compound, space group, case, method, remark, result
YAuGe(0001) surface, P6₃mc, "Au-terminated, with Ge beneath and, on the other side, Y-terminated, with Ge beneath", r2SCAN meta-GGA, -, average surface energy 1.39 J m-2; mean tensile surface stress τ (in-plane average) 0.8 N/m
Zn5Se4S, R3m, "Al on Zn's site, site 3a at 0 0 0.2, in the growth that favours it most", r2SCAN with HSE06 band edges, -, formation energy E_f of the defect with charge +1 for a Fermi level at the top of the valence band -1.31 eV; formation energy E_f of the defect with charge 0 for a Fermi level at the top of the valence band 1.11 eV
krieselite (Al₂GeO₄F₂), -, "(110) face, terminated by half a plane of O, with Al, O, O, GeF₂, AlO, AlO, GeF₂, O, O, Al and 2 O beneath", r2SCAN meta-GGA, -, "shift of the outer O atoms toward the vacuum, relative to the slab midplane -0.13 Å"
zincblende zinc oxide, -, Znᵢ, HSE06 hybrid DFT, further charges may be stable, (+2/+1) thermodynamic transition level above the valence band edge 2.28 eV; (+2/+1) thermodynamic transition level below the conduction band edge 0.12 eV; (+1/0) thermodynamic transition level above the valence band edge 2.37 eV; (+1/0) thermodynamic transition level below the conduction band edge 0.03 eV